* tetragonal CaAgGeSi2 (#107): DFT (PBEsol) (remark: without LO-TO splitting) highest optical phonon frequency at Γ 293 cm-1
* monoclinic ScInAl2N4 (#10): HSE06 hybrid DFT average electron effective mass 0.54 m_e